compound, space group, system, theory, remark, result
orthorhombic FeNiCdZn, "Pmm2, No. 25", -, DFT-PBE, -, largest Ni–ligand distance in the first coordination shell 2.961 angstrom
monoclinic Ta5HfC3Si3, "Cm, No. 8", -, SCAN, -, density of states within about 0.4 eV of the Fermi energy 0.371 states/eV per atom
tetragonal V2Ir3Cu3, "P-4m2, No. 115", at 10 GPa, DFT-PBEsol, -, density of states within about 0.2 eV of the Fermi energy 0.963 states/eV per atom
ZrSn4S10, P-3m1, -1.6% biaxial strain in the (0001) plane, vdW-DF, -, energy relative to the unstrained structure 5.358 meV/atom; ⟨σ∥⟩ (tension positive) -2.125 GPa
rhombohedral Sn2Ge5Si, "R3m, No. 160", -1% biaxial strain in the (0001) plane, DFT-PBEsol, -, a-axis length 4.075 angstrom; c-axis length 41.44 angstrom; mass per unit volume 5.254 g/cm^3; average nearest-neighbor distance 2.503 angstrom; shortest bond length from Sn to its first coordination sphere 2.578 angstrom; largest Sn–ligand distance in the first coordination shell 2.714 angstrom
hexagonal Au3In, "P-6m2, No. 187", -, DFT-PBEsol, doubtful, mean Fermi velocity ⟨vF⟩ 10.23 10⁵ m/s
La3YN, Pm-3m, -, DFT-PBEsol, -, mass per unit volume 6.367 g/cm^3; average nearest-neighbor distance 2.781 angstrom; a-axis length 5.136 angstrom; mean Y-site bond distance (CN = 12) 3.632 angstrom
Mg4Te3Se, P-43m, -, DFT-PBE, -, theoretical smallest direct gap 2.079 eV
orthorhombic AgAsF4, "Cmmm, No. 65", on the lattice of AgSbF4, DFT-PBEsol, -, average nearest-neighbor distance 2.139 angstrom; mean As-site bond distance (CN = 6) 2.130 angstrom
hexagonal Sc2GaAlO6, "P-6m2, No. 187", -, PW91, -, theoretical smallest direct gap 3.447 eV
tetragonal Lu6ZnInC2, "P4/mmm, No. 123", -, revPBE, doubtful: it includes the strain energy of another functional's geometry, heat of formation -0.42 eV atom⁻¹
RbScCuN2, P-4m2, -, DFT-PBE, -, a-axis length 3.867 angstrom; c-axis length 6.414 angstrom; mass per unit volume 3.843 g/cm^3; average nearest-neighbor distance 2.296 angstrom